Relaxed structures from a DFT study of one Zn atom on free-standing monolayer 1H-WSe2 with a vacancy of one W and three of its Se neighbours (cut from the upper face)

They can include metastable forms and reference structures, such as a clean host or a free molecule. Learned potentials proposed many of the starting structures, and made any amorphous part.

A slab (Se51W26Zn), relaxed in r2SCAN+rVV10:
78
Lattice="14.8463 8.5715 0 -14.8463 8.5715 0 0 0 17" pbc="T T F"
Zn 0.017 3.195 5.821
Se -1.683 4.767 7.703
Se 1.678 4.753 7.736
Se 9.834 7.581 7.731
Se 11.543 10.444 7.719
Se -4.982 4.712 7.838
Se 4.933 4.721 7.823
Se -9.955 7.574 7.831
Se -6.63 7.571 7.845
Se -3.336 7.589 7.82
Se -0.012 7.615 7.794
Se 3.298 7.605 7.825
Se 6.57 7.596 7.826
Se -11.575 10.388 7.787
Se -8.279 10.433 7.832
Se -4.981 10.427 7.826
Se -1.665 10.455 7.821
Se 1.639 10.463 7.828
Se 4.941 10.462 7.846
Se 8.24 10.461 7.844
Se -6.628 13.289 7.818
Se -3.317 13.259 7.761
Se 0.033 13.339 7.788
Se 3.273 13.343 7.835
Se 6.562 13.311 7.873
Se 0.043 1.694 8.002
Se -1.434 16.219 8.15
W -1.622 2.884 9.309
W 11.498 8.49 9.317
W 1.633 2.901 9.38
W -0.013 5.664 9.413
W -1.713 14.19 9.403
W -4.942 14.264 9.445
W -6.612 5.675 9.519
W -3.304 5.667 9.475
W 3.28 5.689 9.485
W 6.575 5.686 9.483
W -11.578 8.545 9.499
W -8.285 8.53 9.499
W -4.976 8.531 9.501
W -1.673 8.538 9.469
W 1.637 8.545 9.48
W 8.244 8.529 9.481
W 4.935 8.55 9.504
W -9.944 11.388 9.482
W -6.624 11.386 9.491
W -3.333 11.395 9.485
W -0.019 11.425 9.481
W 3.283 11.415 9.499
W 6.59 11.396 9.521
W 9.947 11.362 9.475
W 1.62 14.258 9.504
W 4.887 14.281 9.52
Se 1.14 16.448 10.406
Se 11.789 10.308 11.048
Se 3.15 1.891 11.128
Se -1.615 4.663 11.084
Se 1.586 4.714 11.115
Se 4.923 4.723 11.148
Se -3.306 7.565 11.146
Se -0.022 7.557 11.111
Se 9.96 7.59 11.098
Se -1.665 10.446 11.139
Se 1.616 10.454 11.147
Se -6.597 13.317 11.127
Se -3.324 13.334 11.134
Se -0.082 13.384 11.144
Se -4.923 4.688 11.153
Se -9.98 7.636 11.179
Se -6.625 7.585 11.176
Se 3.276 7.585 11.157
Se 6.598 7.587 11.157
Se -8.292 10.45 11.153
Se -4.972 10.443 11.161
Se 8.29 10.431 11.153
Se 4.929 10.452 11.178
Se 3.212 13.331 11.179
Se 6.566 13.311 11.179

A slab (Se51W26Zn), relaxed in r2SCAN+rVV10:
78
Lattice="14.8463 8.5715 0 -14.8463 8.5715 0 0 0 17" pbc="T T F"
Se 0.083 1.785 6.8
Se -3.294 1.904 6.796
Se -1.657 4.748 6.775
Se 4.936 4.742 6.838
Se 1.676 4.778 6.775
Se 8.235 4.754 6.831
Se -3.303 7.616 6.849
Se 0.003 7.638 6.832
Se 6.601 7.629 6.848
Se 9.907 7.637 6.773
Se -11.573 10.357 6.849
Se -1.636 10.501 6.838
Se -3.299 13.307 6.774
Se 0.092 13.419 6.848
Se -1.505 16.182 6.795
Se -8.258 4.771 6.9
Se -4.954 4.754 6.865
Se -9.945 7.584 6.851
Se -6.61 7.611 6.871
Se 3.308 7.628 6.851
Se -8.266 10.463 6.85
Se -4.949 10.469 6.851
Se 1.654 10.502 6.85
Se 4.952 10.496 6.872
Se 8.255 10.489 6.865
Se 3.307 13.398 6.851
W -1.584 2.844 8.401
W 1.576 2.897 8.382
W 11.592 8.524 8.401
W -1.72 14.335 8.38
W -4.918 2.842 8.516
W 4.92 2.844 8.503
W -6.588 5.714 8.544
W -3.273 5.692 8.503
W 0 5.687 8.459
W 3.283 5.699 8.503
W 6.589 5.713 8.499
W 9.923 5.732 8.457
W -8.278 8.563 8.523
W -4.947 8.571 8.523
W -1.65 8.585 8.5
W 1.653 8.583 8.507
W 4.953 8.574 8.523
W 8.282 8.565 8.503
W -6.604 11.424 8.507
W 6.607 11.425 8.544
W -3.292 11.455 8.502
W -0.001 11.464 8.503
W 3.293 11.465 8.523
W -9.928 5.735 8.557
W -11.553 8.487 8.558
W 1.721 14.339 8.558
Zn 14.252 8.913 8.763
Se -13.542 7.821 9.883
Se -3.155 1.823 10.115
Se 3.153 1.913 10.119
Se -1.592 4.675 10.131
Se 1.592 4.71 10.137
Se 8.269 4.781 10.143
Se -0.003 7.595 10.143
Se 10.003 7.616 10.131
Se -3.281 13.415 10.136
Se -0.08 13.461 10.118
Se -4.91 4.741 10.187
Se 4.936 4.748 10.168
Se -8.245 4.764 10.209
Se -6.601 7.631 10.194
Se -3.279 7.605 10.171
Se 3.29 7.607 10.173
Se 6.623 7.614 10.17
Se -9.932 7.653 10.227
Se -8.274 10.487 10.172
Se -4.94 10.495 10.173
Se -1.642 10.5 10.168
Se 1.629 10.499 10.172
Se 4.94 10.478 10.193
Se 8.288 10.457 10.187
Se 3.255 13.352 10.226

A slab (Se51W26Zn), relaxed in r2SCAN+rVV10:
78
Lattice="14.8463 8.5715 0 -14.8463 8.5715 0 0 0 17" pbc="T T F"
Se -3.323 1.918 6.744
Se -1.671 4.789 6.779
Se 1.692 4.781 6.799
Se 9.863 7.623 6.78
Se -3.295 13.289 6.8
Se 0.055 1.804 6.909
Se 4.945 4.745 6.871
Se -8.266 4.772 6.932
Se -4.964 4.754 6.894
Se -9.949 7.59 6.897
Se -6.619 7.608 6.909
Se -3.314 7.623 6.876
Se 0.005 7.639 6.86
Se 3.309 7.634 6.882
Se 6.588 7.629 6.877
Se -11.542 10.382 6.858
Se -8.261 10.458 6.882
Se -4.957 10.461 6.882
Se -1.637 10.488 6.87
Se 1.659 10.496 6.882
Se 4.949 10.5 6.909
Se 8.247 10.493 6.894
Se -6.614 13.319 6.861
Se 0.084 13.376 6.858
Se 3.299 13.393 6.897
Se -1.536 16.193 6.91
Zn -14.077 8.127 7.632
W -1.634 2.865 8.355
W 1.638 2.895 8.412
W 11.548 8.555 8.355
W -1.687 14.276 8.413
W -4.893 2.825 8.524
W -3.28 5.702 8.526
W 0.005 5.685 8.48
W 3.289 5.709 8.531
W 6.592 5.716 8.53
W -1.654 8.575 8.529
W 1.652 8.582 8.539
W 8.269 8.56 8.527
W -9.919 11.413 8.533
W -6.606 11.421 8.54
W -3.299 11.441 8.531
W 0.003 11.454 8.533
W -4.922 14.296 8.482
W -9.934 5.735 8.593
W -6.595 5.708 8.578
W -11.58 8.524 8.57
W -8.283 8.563 8.563
W -4.953 8.567 8.558
W 4.95 8.577 8.558
W 6.605 11.429 8.578
W 3.289 11.462 8.563
W 1.674 14.338 8.57
Se -3.073 1.774 10.098
Se -1.601 4.666 10.127
Se 10.005 7.625 10.128
Se -13.481 7.783 10.09
Se 3.174 1.914 10.171
Se -4.904 4.722 10.206
Se 1.603 4.712 10.158
Se -8.25 4.763 10.245
Se 4.94 4.752 10.195
Se 8.274 4.782 10.172
Se -6.607 7.624 10.23
Se -3.286 7.599 10.203
Se -0.005 7.586 10.17
Se 3.289 7.608 10.208
Se 6.622 7.617 10.204
Se -8.273 10.485 10.211
Se -4.944 10.49 10.209
Se -1.645 10.488 10.195
Se 1.629 10.493 10.21
Se 4.941 10.481 10.231
Se 8.305 10.458 10.206
Se -3.279 13.398 10.159
Se -0.07 13.436 10.173
Se -9.953 7.652 10.256
Se 3.243 13.365 10.256

A slab (Se51W26Zn), relaxed in r2SCAN+rVV10:
78
Lattice="14.8463 8.5715 0 -14.8463 8.5715 0 0 0 17" pbc="T T F"
Se -0.008 2.009 6.67
Se 1.74 16.132 6.666
Se 3.323 1.92 6.893
Se 1.675 4.803 6.888
Se -1.671 4.851 6.865
Se -9.847 7.622 6.888
Se 9.801 7.584 6.867
Se 11.556 10.454 6.879
Se -3.379 13.27 6.866
Se 3.366 13.271 6.865
Se -0.016 13.356 6.879
Se -8.206 4.737 6.982
Se -4.938 4.733 6.99
Se 8.197 4.734 6.995
Se 4.935 4.755 6.99
Se -6.585 7.604 7.007
Se -3.305 7.631 7.006
Se 3.291 7.639 7.007
Se 6.562 7.614 7.008
Se -0.001 7.669 6.981
Se -4.972 10.448 7.008
Se -8.26 10.469 6.991
Se -1.652 10.493 6.994
Se 1.63 10.502 6.99
Se 4.955 10.466 7.006
Se 8.26 10.467 6.995
Se 13.387 7.73 7.262
W -1.529 2.914 8.387
W 1.76 14.364 8.387
Zn 0.633 0.365 8.471
W 1.577 2.873 8.47
W -11.569 8.501 8.469
W 11.436 8.45 8.475
W -1.813 14.253 8.474
W 4.917 2.839 8.635
W -9.907 5.724 8.58
W -3.272 5.689 8.639
W 0.003 5.701 8.579
W 3.272 5.703 8.644
W 9.902 5.718 8.601
W -8.27 8.555 8.644
W 9.961 11.381 8.621
W -3.319 11.451 8.649
W -0.01 11.51 8.62
W 3.291 11.467 8.639
W -6.577 5.694 8.663
W 6.565 5.709 8.666
W 8.255 8.544 8.65
W -4.952 8.557 8.683
W -1.653 8.591 8.662
W 1.642 8.602 8.662
W 4.933 8.576 8.683
W -6.62 11.404 8.666
W 6.612 11.417 8.663
Se -2.996 1.744 10.137
Se 0.01 13.681 10.135
Se 3.123 1.803 10.187
Se -1.576 4.649 10.227
Se 1.585 4.661 10.246
Se -10.017 7.615 10.246
Se 3.237 13.454 10.227
Se -4.899 4.701 10.306
Se 4.903 4.729 10.32
Se 8.251 4.765 10.299
Se -6.623 7.6 10.33
Se -3.282 7.589 10.327
Se -0.002 7.592 10.296
Se 3.269 7.607 10.33
Se 6.597 7.617 10.334
Se 9.948 7.594 10.292
Se -8.299 10.454 10.32
Se -4.951 10.478 10.334
Se -1.635 10.539 10.306
Se 4.93 10.507 10.327
Se 8.307 10.459 10.307
Se 1.62 10.552 10.306
Se 6.573 13.346 10.297
Se -3.297 13.391 10.292

A slab (Se51W26), relaxed in r2SCAN+rVV10:
77
Lattice="14.8463 8.5715 0 -14.8463 8.5715 0 0 0 17" pbc="T T F"
Se -1.676 4.779 6.778
Se 1.679 4.752 6.813
Se 9.836 7.577 6.776
Se -11.563 10.38 6.846
Se 11.545 10.441 6.763
Se -3.308 13.256 6.813
Se 0.042 13.34 6.846
Se -4.969 4.715 6.892
Se 4.934 4.72 6.879
Se -9.946 7.573 6.889
Se -6.62 7.572 6.899
Se -3.324 7.596 6.875
Se -0.005 7.607 6.868
Se 3.298 7.607 6.881
Se 6.573 7.595 6.874
Se -8.27 10.432 6.886
Se -4.971 10.427 6.881
Se -1.653 10.455 6.879
Se 1.645 10.461 6.886
Se 4.947 10.462 6.898
Se 8.247 10.461 6.891
Se -6.622 13.287 6.868
Se 3.282 13.34 6.89
Se 6.57 13.312 6.924
Se 0.056 1.651 7.193
Se -1.438 16.212 7.187
W -1.636 2.883 8.362
W 11.497 8.491 8.361
W 1.671 2.899 8.457
W -3.294 5.678 8.529
W -0.006 5.658 8.495
W 3.282 5.694 8.54
W 6.583 5.686 8.533
W -1.666 8.543 8.533
W 1.645 8.549 8.543
W 8.249 8.528 8.528
W -9.933 11.383 8.539
W -6.614 11.388 8.543
W -3.323 11.397 8.541
W -0.011 11.427 8.54
W 9.956 11.358 8.524
W -1.708 14.193 8.456
W -4.934 14.263 8.495
W -6.603 5.675 8.571
W -11.561 8.546 8.563
W -8.274 8.529 8.554
W -4.966 8.532 8.556
W 4.942 8.549 8.556
W 3.291 11.415 8.555
W 6.598 11.396 8.571
W 1.633 14.253 8.564
W 4.897 14.278 8.575
Se 1.166 16.433 9.485
Se -1.624 4.663 10.146
Se 9.964 7.59 10.145
Se 11.787 10.301 10.104
Se 3.184 1.888 10.201
Se -4.917 4.687 10.202
Se 1.606 4.721 10.187
Se 4.934 4.725 10.2
Se -9.963 7.63 10.237
Se -6.615 7.583 10.23
Se -3.3 7.572 10.207
Se -0.015 7.562 10.179
Se 3.286 7.591 10.215
Se 6.606 7.587 10.207
Se -8.278 10.45 10.208
Se -4.964 10.446 10.215
Se 8.297 10.429 10.201
Se -1.658 10.451 10.2
Se 1.625 10.459 10.208
Se 4.94 10.451 10.23
Se -6.588 13.318 10.178
Se -3.316 13.337 10.186
Se 3.225 13.326 10.237
Se 6.577 13.308 10.231
Se -0.075 13.387 10.201
